First-principles data

At the RPBE level, WC (tungsten monocarbide) [P-6m2, No. 187] (WC prototype, under negative hydrostatic pressure) (remark: not checked against measurements; in r2SCAN an instability sets in before the peak) shows an ideal hydrostatic tensile strength (first peak of the true stress) of 60.3 GPa and an engineering mean linear strain at the peak stress of 16 %.

At the DFT (PBEsol) level, CoAl [Pm-3m] (in hydrostatic tension) (remark: not checked against measurements) shows an ideal hydrostatic tensile strength (first peak of the true stress) of 32.5 GPa and an engineering mean linear strain at the peak stress of 16 %.